| Compound | Space group | Case | Functional | Remark | Work function [eV] | measured |
|---|---|---|---|---|---|---|
| HfSe | I41md | (100)-oriented surface, 5.3 Å thick layer | r²SCAN | - | 4.2 | - |
| HfRuSi | Pnma | (010)-oriented surface, 8.1 Å thick layer | mBEEF | - | 4.5 | - |
| Ni | Fm-3m | (110)-oriented surface, 7.3 Å thick layer | WC | - | 4.6 | work function 5.04 eV (fcc, single crystal, (110) face, photoemission) |
| MoAs2 | C2/m | (110)-oriented surface, 9.1 Å thick layer | WC | - | 4.8 | - |
| MoCo2 | Cmcm | (001) surface, 10.2 Å film | PBEsol | - | 4.9 | - |
| Cr2B | I4/mcm | (101) surface, 8.1 Å film | MVS | - | 4.3 | Cr2B (phase not stated): work function 2.58 eV (298 K) |
| α-NbPt3 | - | (100)-oriented surface, 4.6 Å thick layer | MS-B86bl | - | 5.2 | - |
| Ni2CuIn2 | - | (11-20) film, about 8 Å thick (on the ordered crystal's own axes), with Al for the outermost In | r²SCAN | - | 4.5 | - |
| BaAu2GaAl | P4/nmm | (100)-oriented surface, 9.2 Å thick layer | r²SCAN | - | 3.5 | - |
| Ti2WNi | P4/mmm | (110)-oriented surface, 10.9 Å thick layer | r²SCAN | - | 4.4 | - |
| ZrSeTe | - | As substituting for Se in a sheet, 1 in 12 | HSE06 | doubtful: the k-mesh, or the interpolation on it, may be too coarse | 5.0 | - |
| HfNbS2Te2 | P2/m | 2D sheet, 2-layer slab | PBEsol | - | 4.8 | - |
| TaNi3 | P63/mmc | (0001)-oriented surface, 8.5 Å thick layer | optB86b-vdW | - | 5.1 | - |
| BaTiBi3 | P63/mmc | (10-10)-oriented surface, 13.0 Å thick layer | PBEsol | - | 3.7 | - |
| La3CoAl3Sn2 | P-62m | (10-10)-oriented surface, 12.8 Å thick layer | r²SCAN | - | 3.1 | - |
| Sc4Ru3Si | P4/mmm | (110)-oriented surface, 4.6 Å thick layer | r²SCAN | - | 4.3 | - |
| 2H-Ag | - | (10-11)-oriented surface, 6.6 Å thick layer | PBEsol | - | 4.5 | Ag (fcc, Fm-3m): work function 4.26 eV |
| CaCo4Sn6 | I-42m | (001)-oriented surface, 4.6 Å thick layer | r²SCAN+rVV10 | - | 4.7 | - |
| kotulskite (PdTe) | P63/mmc | (10-10) surface, 7.2 Å film | SOGGA | - | 4.6 | - |
| MgPd2As | - | (001)-oriented film, roughly 8 angstroms thick, using the ordered phase's crystallographic axes | PBEsol | - | 4.5 | - |
| Ti3RhPt2 | - | (110)-oriented film, t_film ≈ 8 Å, surface ∥ parent {110}_tet, Au replacing the outermost Pt | optPBE-vdW | - | 4.5 | - |
| BaMgAg2In | I-4m2 | (100)-oriented surface, 6.8 Å thick layer | r²SCAN+SOC | - | 3.2 | - |
| Mg5In2Sn2 | C2/m | (001)-oriented surface, 12.4 Å thick layer | HSE06 | - | 3.6 | - |
| Rh2ZnIn2 | P4/mbm | (100)-oriented surface, 6.5 Å thick layer | r²SCAN | - | 4.3 | - |